Computed values

optB88-vdW//r2SCAN+rVV10 run on monoclinic HfO2(-111) hydroxylated to 2.3 OH/nm² at terminal sites and 2.3 OH/nm² at bridging sites, MoF6 adsorbed, 1.31 nm² cell (remark: not checked against measurements; includes a rearrangement of the surface; the adsorbed molecule has a nearly broken bond; the reference surface relaxed to a lower form) finished: non-dissociative adsorption energy (negative if bound) = -2.20 eV
rev-vdW-DF2//r2SCAN+rVV10 run on pristine Cu(111), tricarbonyl(1,3-cyclohexadiene)ruthenium adsorbed on a full inhibitor layer of acetylacetone (enol) (bound by Hacac → C5H7O2* + ½ H2; 2.7 per nm²), 1.48 nm² cell (remark: not checked against measurements; the inhibitors move aside, over an unknown barrier) finished: non-dissociative adsorption energy (negative if bound) = -0.16 eV
optB88-vdW//r2SCAN+rVV10 run on alpha-cristobalite SiO2(101) with 4.9 surface OCH3 sites/nm², RuO4 adsorbed, 1.63 nm² cell (remark: not checked against measurements) finished: non-dissociative adsorption energy (negative if bound) = -0.53 eV
rev-vdW-DF2//r2SCAN+rVV10 run on pristine W(110), dichlorobis(cyclopentadienyl)hafnium adsorbed on a full inhibitor layer of butanethiol (bound by BuSH → C4H9S* + ½ H2; 6.1 per nm²), less one molecule per cell,, 1.48 nm² cell (remark: not checked against measurements; the reference layer relaxed to a lower form) finished: non-dissociative adsorption energy (negative if bound) = -0.56 eV
optB88-vdW//r2SCAN+rVV10 run on hydroxylated wurtzite ZnO(0001), with 5.6 bridging OH per nm², bis(ethylcyclopentadienyl)ruthenium adsorbed on a full inhibitor layer of (dimethylamino)trimethylsilane (bound by SiMe3(NMe2) + H* → SiC3H9* + C2H7N; 2.8 per nm²), 1.44 nm² cell (remark: not checked against measurements; the polar slab has an unscreened field) finished: non-dissociative adsorption energy (negative if bound) = -0.67 eV
rev-vdW-DF2//r2SCAN+rVV10 run on native oxide of Co metal (wurtzite CoO(0001) model, 5.7 bridging OH groups per nm²), tricarbonyl(trimethylenemethane)ruthenium adsorbed on a full inhibitor layer of butanethiol (bound by BuSH + OH* → C4H9S* + H2O; 5.7 per nm²), 1.40 nm² cell (remark: not checked against measurements; this method nearly closes the oxide's gap) finished: non-dissociative adsorption energy (negative if bound) = -0.32 eV
rev-vdW-DF2//r2SCAN+rVV10 run on amorphous MoO3, OH coverage 4.1 nm⁻² (native MoOx model), Mo(C6H6)2 adsorbed, 1.46 nm² cell (remark: not checked against measurements; a structure isn't fully relaxed; one patch of a glass that a learned potential made) finished: non-dissociative adsorption energy (negative if bound) = -2.05 eV
optB88-vdW//r2SCAN+rVV10 run on bare cubic TaN(100), distorted, MoCl5 adsorbed on a full inhibitor layer of 3-hexyne (bound by hexyne → C6H9* + ½ H2; 3.2 per nm²), less one molecule per cell,, 1.54 nm² cell (remark: not checked against measurements; its electronic state is in doubt; the ideal slab's distortion is peculiar to this cell) finished: non-dissociative adsorption energy (negative if bound) = -5.97 eV